DFT results

Calculations on wurtzite GaN with Ca on 8.33% of the cation sites and Hf on 8.33% of the cation sites ((0001) film at -2% biaxial strain, one quasi-random Ga40Ca4Hf4N48 cell) with r²SCAN+rVV10 (remark: not checked against measurements) yield a stiffened longitudinal acoustic velocity along c of 7.33 km s⁻¹.
With r2SCAN, we obtain for lutetium-doped wurtzite AlN (33.3% of cation sites) ((0001) film at +1% biaxial strain, one quasi-random Al32Lu16N48 cell) (remark: not checked against measurements) a unit-cell dimension a of 3.349 Å and a c-axis lattice parameter of 5.068 Å.
With rev-vdW-DF2, we obtain for substitutional Ta on one Al site 5.4 Å below the Al-terminated Al3Ti(110) surface (remark: this method missed its lab check on pure metals) a formation energy of substitutional Ta on the Al site (referenced to the elemental solids) of 1.29 eV.
Calculations on the reaction Hf(NMe2)4 → Hf(NMe2)3* + NMe2* (Hf(NMe2)4 = tetrakis(dimethylamido)hafnium) at a full inhibitor layer of bis(dimethylamino)dimethylsilane (bound by SiMe2(NMe2)2 → SiC4H12N* + C2H6N*; 1.3 per nm²) on W (110), bare (1.48 nm² cell) with optB88-vdW//r²SCAN+rVV10 (remark: not checked against measurements; the inhibitors move aside, over an unknown barrier) yield a reaction energy before product desorption, relative to the separated reactants of 0.92 eV.
With HSE06 on r²SCAN geometries, we obtain for an H atom (neighbours In at 1.84 Å (which has 4 O), In at 2.05 Å (5 O); nearest O at 2.50 and 2.69 Å) at an O vacancy holding two H (charge +2; as one H on metal and a hydroxyl; the missing O was bonded to 3 In; nearest metals In at 2.0 Å, In at 2.2 Å, In at 2.2 Å, Ga at 3.0 Å and Zn at 3.1 Å) in amorphous In-Ga-Zn oxide (In:Ga:Zn = 4:2:3) (remark: such values missed their lab check, which had only other elements; a learned potential made the glass) a ²H quadrupole coupling constant C_Q of 0.055 MHz and an EFG tensor asymmetry of 0.30.
Calculations on a ferroelectric o-phase (Pca21) Hf0.5Zr0.5O2 (001) layer between two grounded W (110) contacts (8 cation planes thick, ordered alloy, bcc W strained to fit the film, abrupt single-domain model, polarization counted from cubic fluorite, with 1/6 O removed for each outermost cation at its top interface, polarized away from the top interface) with PBEsol on r²SCAN+rVV10 geometries (remark: not checked against measurements) yield an E_⊥ in the film (normal to the film plane, negative if opposing P) of 1.6 MV/cm.
Calculations on an O atom (bonded to 4 In at 2.16 to 2.28 Å) in low-density a-InGaZnO4 (ρ = 5.24 g/cm³) (defect-free, quenched sample 8) with LAK on r²SCAN geometries (remark: such values missed their lab check; a learned potential made the glass) yield a NQCC C_Q for ¹⁷O of 1.63 MHz.
Calculations on an O atom (bonded to 4 In at 2.08 to 2.28 Å) in amorphous indium-gallium oxide (3:1 In:Ga) (defect-free, quenched sample 1) with r2SCAN (remark: such values missed their lab check; a learned potential made the glass) yield a NQCC C_Q for ¹⁷O of 1.62 MHz and an EFG tensor asymmetry of 0.63.
Calculations on the gas-phase DI channel e⁻ + Si2F6 → 2e⁻ + SiF3SiF2⁺ + F (parent molecule: hexafluorodisilane) with CCSD(T)//ωB97X-D3(BJ) (remark: not checked against measurements) yield a minimum energy thermochemically required for the reaction at 0 K of 15.11 eV.
Calculations on a surface Ti atom (bonded to 6 Si, and to O and C of the adsorbate; level with the adsorbate-free surface's top heavy atom) beside reacted CoCp(CO)2 (split into C5H5Co (on Si and Ti), CO (on Ti) and CO (on Si and Ti)) on bare C54-TiSi2(001) (coverage 0.64 per nm²) with r²SCAN+rVV10 (remark: the thin slab distorts; the surface is metastable, as it has a lower form; other products may be lower) yield a smallest bond length d(Ti–Si) of 2.60 Å, a longest Ti–Si bond of 2.99 Å, a titanium–oxygen bond distance to the adsorbate of 2.01 Å and a titanium–carbon bond distance to the adsorbate of 2.12 Å.
With PBE0-D3(BJ)//ωB97X-D3(BJ), we obtain for the gas-phase dissociative ionization e⁻ + ZnEt(OSiH3) → ZnEt + SiH3O⁺ (rearranged) + 2 e⁻ (remark: not checked against measurements) a minimum energy thermochemically required for the reaction at 0 K of 10.71 eV.
Calculations on ABC-type thermal ALD of Mo on Mo(321) (A = Mo(CH2CHCH2)Cp(CO)2, B = O3, C = H2) (doses: 10 Pa for 2 s then 100 Pa for 10 s then 100 Pa for 10 s, with 5 s purges) with a mean-field microkinetic model on optB88-vdW//rev-vdW-DF2 (worse than guessing on published processes) (remark: this model missed its lab check; every site acts as a step edge in the model; the precursor already loosens a ligand as it lands; the model has no sink for the precursor's carbon, so any that stays limits growth; saturation is unsure, as dense layers rebuild the surface; self-limited growth, with solid MoO2 favoured) yield a net growth per cycle of molybdenum at a deposition temperature of 200 °C of 3.6 atoms/nm².
Calculations on the Al(CH3)3 + RhCl(PF3)2 → Al(CH3)3Cl + Rh(PF3)2 reaction with all species adsorbed on Al/Rh-terminated RhAl(110) with rev-vdW-DF2 (remark: this method puts whole depositions too far uphill; a pose with a barely broken bond is lower) yield a ΔE_r (each adsorbed species calculated separately) of -0.35 eV.
With r2SCAN, we obtain for a Ga atom (neighbours O at 1.85, 1.88 and 1.90 Å; nearest metal Ga at 2.97 Å; 1.68 Å from the defect) with the most spin in its sphere at an O vacancy (charge +1; the missing O was bonded to 3 Ga; nearest metals Ga at 1.7 Å, Ga at 1.8 Å, Ga at 2.3 Å, Ga at 3.4 Å and Ga at 3.4 Å) in amorphous gallium-zinc oxide (5:1 Ga:Zn) (remark: not checked against measurements; a learned potential made the glass; this method's Ga and In couplings were 30 to 70% too small in two measured radicals; the isotropic part lacks core polarization; this form is never the stable one in HSE06) an isotropic component of the ⁶⁹Ga hyperfine coupling tensor of 2087 MHz, a principal ⁶⁹Ga hyperfine coupling constant of smallest magnitude of 2017 MHz, a principal ⁶⁹Ga HFCC (middle in magnitude) of 2020 MHz and a ⁶⁹Ga hyperfine coupling A_zz (largest-magnitude principal value) of 2224 MHz.
With HSE06 ΔSCF, we obtain for an O atom (bonded to 4 Al at 1.89 to 2.02 Å; 2.8 Å into the amorphous Al2O3 from the interface at the Si face (0001) of 4H-SiC) in a stack of Al2O3 on 4H-SiC(0001) (remark: atoms' shifts narrowly missed their lab check; one small model of the interface) an O 1s chemical shift from the average binding energy in the bulk-like region of the amorphous Al2O3 of -0.19 eV.
With harmonic transition-state theory on rev-vdW-DF2, we obtain for AlCl2* → AlCl* + Cl* on the Al-terminated θ-CuAl2(001) surface (remark: this method missed its lab check on barriers) a decadic logarithm of the forward rate coefficient in s⁻¹ at 200 °C of 8.5, a decadic logarithm of the forward rate coefficient in s⁻¹ at 300 °C of 9.3, a decadic logarithm of the forward rate coefficient in s⁻¹ at 400 °C of 9.9 and a log10 of the backward rate constant in site⁻¹ s⁻¹ at 300 °C and unit coverages of 10.8.